Crystal; Space group; Case; Functional; Remark; Result
VSn2Se4Te2; C2/m, #12; -; r²SCAN+rVV10; not the ground state; lowest zone-center optical phonon frequency (negative if imaginary) 39.58 cm^-1
ordered Cd0.25Zn0.75Se0.5Te0.5; Cm, #8; +3.6% biaxial strain in the (001) plane, other dimensions held; hybrid DFT (HSE06); -; lowest zone-center optical phonon frequency (negative if imaginary) 45.42 cm^-1
Ta2MoNi; P4/mmm, #123; -; MACE-MPA-0 (machine-learned potential); -; B0 184 GPa
TiPdPtIn; F-43m; -; r²SCAN+D3(BJ)-ATM+SOC; -; "DOS near EF (about ±0.2 eV) 0.741 states/eV per atom; average electron speed at the Fermi level 3.253 10⁵ m/s"
ordered Ba0.5Sr0.5La2ZnO5; I422, #97; -; PBEsol+D3(BJ); -; me* 0.88 mₑ
BaSrMg3O5; Imm2, #44; -; DFT (PBEsol); -; me* 0.42 mₑ
Ba2Cd3AgGe4; C222, #21; -; DFT (PBEsol); -; "GH 33.55 GPa; aggregate Young's modulus Y (VRH) 84.22 GPa; νH 0.255; isotropic aggregate VP 3.787 km s⁻¹; S-wave velocity of the polycrystalline material 2.172 km s⁻¹; ΘD (elastic) 250.5 K"
Li2Ba2ZrSe3S2; C2/m, #12; -; hybrid DFT (HSE06); -; calculated energy gap 1.47 eV
SrMgNBr; R-3m, #166; -; DFT (PBEsol); -; "orientationally averaged effective hole mass (harmonic average) 0.829 mₑ; GH 32.52 GPa; aggregate Young's modulus Y (VRH) 82.92 GPa; second-order elastic constant C11 114.9 GPa; second-order elastic constant C12 43.07 GPa"
ordered ZnGe0.5Si0.5As2; I-42m, #121; -; MACE-MPA-0 (machine-learned potential); -; B0 64 GPa
La2SSeH2; P-3m1, #164; on the lattice of Y2SSeH2; DFT (PBEsol); -; calculated energy gap 1.70 eV
NbTi5C6; P-3m1; +1.5% uniaxial strain along [0001]; DFT (r2SCAN); -; "DOS near EF (about ±0.4 eV) 0.205 states/eV per atom; energy difference ΔE with respect to the unstrained lattice 3.497 meV/atom; applied uniaxial stress (σ > 0 for tension) 7.128 GPa"
Mo2TiSi3; Amm2; +1.5% uniaxial strain along [010]; DFT (r2SCAN); -; "maximum first-shell bond length around molybdenum 3.247 Å; mean transverse strain ε_trans -0.322 %"
ScZrCu2; P4mm; -; MS-B86bl; -; "DOS near EF (about ±0.2 eV) 0.923 states/eV per atom; average electron speed at the Fermi level 2.709 10⁵ m/s"
Mg6La4AgAu; Fmm2, #42; -; HSEsol; -; mean atomic volume 26.3 Å³ per atom
TiAl2Si; I-4m2, #119; -; OFR2; -; "DOS near EF (about ±0.2 eV) 0.223 states/eV per atom; average electron speed at the Fermi level 2.885 10⁵ m/s"
In2GaP2As; I-4m2, #119; +3% biaxial strain in the (001) plane; BEEF-vdW; -; "energy difference ΔE with respect to the unstrained lattice 11.52 meV/atom; average in-plane stress (tensile positive) 2.329 GPa"
CaAgSeCl; R-3m, #166; -1.5% biaxial strain in the (0001) plane; MACE-MPA-0+D3(BJ) (machine-learned potential); -; "energy difference ΔE with respect to the unstrained lattice 2.354 meV/atom; average in-plane stress (tensile positive) -1.063 GPa"
Al3B2As5; R3m, #160; on the lattice of Ga3B2As5; TASK; -; calculated energy gap 1.04 eV
RbBrF2; R-3m, #166; -0.75% biaxial strain in the (0001) plane; HISS; without LO-TO splitting; ω_max(Γ) 494 cm^-1
Ca2Zn3STe4; R3m, #160; -; DFT (PBEsol); -; second-order elastic constant C44 -2.13 GPa
NaInSnF6; P312, #149; -; DFT (PBEsol); -; "lowest zone-center optical phonon frequency (negative if imaginary) 51.16 cm^-1; orientationally averaged electronic relative permittivity εr,∞ 2.551; long-wavelength index of refraction (isotropic average) 1.597; linear birefringence (e-ray index minus o-ray index) 0.028"
Pt2CuAl; Cmmm; -; PET-MAD-S 1.6 (machine-learned potential); -; B0 186 GPa
ordered In0.6Al0.4As0.8Sb0.2; R3m, #160; -; hybrid DFT (HSE06); -; mean atomic volume 27.4 Å³ per atom